First-principles data

1. Nb2CN (Imma): vdW-DF (remark: doubtful: it includes the strain energy of another functional's geometry) configurational energy (R-3m ordering taken as zero) 20.59 meV atom⁻¹
2. L10 AuAg: r2SCAN (remark: doubtful: it includes the strain energy of another functional's geometry) configurational energy (R-3m ordering taken as zero) -21.43 meV atom⁻¹
3. CoFe (Pm-3m): MEAM (force field) (remark: doubtful: the cells may differ in a second way, such as a distortion that only some of them made, so their differences needn't come from the stated change) configurational energy (R-3m ordering taken as zero) 24.19 meV atom⁻¹
4. MgZnO2 (Fd-3m): MACE-MPA-0 (machine-learned potential) configurational energy (R-3m ordering taken as zero) 0.221 meV atom⁻¹
5. KBiS2 (Cmmm), P2/m order with 67% unlike pairs: r2SCAN configurational energy (R-3m ordering taken as zero) 273.2 meV atom⁻¹
6. PtAu (Imma): PBE (remark: doubtful: it includes the strain energy of another functional's geometry) configurational energy (R-3m ordering taken as zero) 28.41 meV atom⁻¹
7. SrCaF4 (Imma): PBEsol configurational energy (R-3m ordering taken as zero) 0.521 meV atom⁻¹
8. AlCu (Fd-3m): PBE+D3(BJ) (remark: doubtful: it includes the strain energy of another functional's geometry) configurational energy (R-3m ordering taken as zero) 43.76 meV atom⁻¹